crystal  system  functional  remark  result
elementary step CH₃C(C)CHC(CH₃)CH₂O* + * → CH₃C(C)CHC(CH₃)CHO* + H* on Ru(10-11)  -  r2SCAN+rVV10//rev-vdW-DF2  not checked against measurements  Δ_rE for separately adsorbed species -0.89 eV
amorphous SiO₂ with a surface Si-CH₃ density of 4.1 nm⁻²  etch step (*O)2Si(CH3)2 + HF(g) + H2O(g) → (*O)SiF(CH3)2 + *OH + H2O(g) (HF breaking the Si-O back bond, with H2O as the proton's relay), at the silicon atom that originally has 1.64 and 1.65 Å Si-O bonds and 1.84 and 1.85 Å Si-C bonds, losing the 1.65 Å bond, 1.45 nm² per cell  HSE06-D3(BJ)//r2SCAN+rVV10  not checked against measurements; may include the release of crowding strain; one patch of a glass that a learned potential made; one site of one small amorphous model  ΣE(isolated products) − ΣE(isolated reactants) -0.62 eV; E(adsorbed products) − E(separated reactants) -0.80 eV
the reaction Mo(CH2CHCH2)Cp(CO)2* + O* → Mo(CH2CHCH2)(CO)2* + cyclo[CH(O)CHCHCHCH]* on Mo(321)  -  r2SCAN+rVV10//rev-vdW-DF2  this method puts whole depositions too far uphill  Δ_rE for separately adsorbed species 0.33 eV
reaction Rh(CH2CHCHCH)(Cp)* → Rh(Cp)* + CH2CHCHCH* on Rh(111)  -  RPBE//rev-vdW-DF2  this method puts whole depositions too far uphill  Δ_rE for separately adsorbed species -0.16 eV